Calculated properties

* Ge4 Rh6 Y1 in No. 187: SevenNet-0 (machine-learned potential) formation energy -0.8 eV per atom
* In1 Sc2 in No. 139: AM05 (remark: doubtful: it includes the strain energy of another functional's geometry) formation energy -0.3 eV per atom
* Ni1 Ru3 Si5 W1 in No. 99: MACE-MPA-0 (machine-learned potential) formation energy -0.4 eV per atom
* C1 K2 P2 in No. 139: DFT-HSE06 (remark: doubtful: it relaxed to a cell whose proportions differ from the given one's by over 8%) formation energy -0.1 eV per atom
* As1 Cu3 S3 Se1 in No. 39: DFT-PBEsol formation energy -0.2 eV per atom
* Nb1 S9 Te1 W4 in No. 160: rev-vdW-DF2 formation energy -0.9 eV per atom
* Ni2 O3 Sr1 in No. 65: DFT-PBEsol formation energy -1.4 eV per atom
* SnBi2ZrO6 in R3: DFT-HSE06 formation energy -1.8 eV per atom
* As1 In6 N4 P1 in No. 156: SevenNet-0 (machine-learned potential) formation energy 0.1 eV per atom
* Fe1 Mn5 in No. 65: DFT-PBEsol (remark: doubtful: the run may have ended in a false, metastable or unconverged electronic or spin state) formation energy 0.0 eV per atom
* S1 Se5 Sn2 Zr1 in No. 156: r2SCAN+rVV10 formation energy -0.9 eV per atom
* Mg4ZnCdS6 in C2: DFT-r2SCAN formation energy -1.3 eV per atom
* Be1 Cd6 Te7 in No. 146: DFT-r2SCAN formation energy -0.5 eV per atom
* YSbCu2Te4 in P2/m: DFT-PBEsol formation energy -0.4 eV per atom
* InGaZnO4 in R3m: DFT (LDA) formation energy -1.9 eV per atom
* C15 LaOs₂ in No. 227: PET-OMat-S (machine-learned potential) formation energy 0.0 eV per atom
* Cu1 In2 Ni2 Pd1 in No. 187: DFT-PBEsol formation energy -0.1 eV per atom
* SrGaTaSe5 in C2/c: LAK (remark: doubtful: it includes the strain energy of another functional's geometry) formation energy -1.0 eV per atom
* Ga2SbAs in Ima2: MACE-MPA-0 (machine-learned potential) (remark: doubtful: a label or description may not fit the structure that was computed) formation energy -0.2 eV per atom
* NbPt in P4/nmm: RPA@r2SCAN formation energy -0.6 eV per atom
* Ge2 Hf1 in No. 139: vdW-DF3-opt2 formation energy -0.3 eV per atom
* Nb2SSeTe2 in P3m1: r2SCAN+rVV10 formation energy -0.8 eV per atom
* Ag9NTe3 in Pm-3m: PET-MAD-S 1.6 (machine-learned potential) formation energy 0.3 eV per atom
* In3 Na1 P2 Te2 in No. 115: SevenNet-l3i5 (machine-learned potential) formation energy -0.4 eV per atom
* Mg1 Pd4 Sn2 Sr1 in No. 166: rSCAN (remark: doubtful: it includes the strain energy of another functional's geometry) formation energy -0.7 eV per atom
* Hf3 S4 Te2 in No. 156: r2SCAN+D3(BJ) formation energy -1.6 eV per atom
* Ti5Al3 in I4/mcm: DFT-PBEsol formation energy -0.3 eV per atom
* Ni2CuAuSe8 in C2/m: optPBE-vdW (remark: doubtful: it includes the strain energy of another functional's geometry) formation energy -0.1 eV per atom
* Ga2 Ge1 O6 Zn1 in No. 123: DFT-r2SCAN formation energy -0.8 eV per atom
* Cs4CdSc2Cl12 in R-3m: DFT-r2SCAN formation energy -2.3 eV per atom
* TiV5 in Cmmm: MACE-MPA-0 (machine-learned potential) formation energy 0.0 eV per atom
* In5P2As2Sb in C2: GAM formation energy -0.1 eV per atom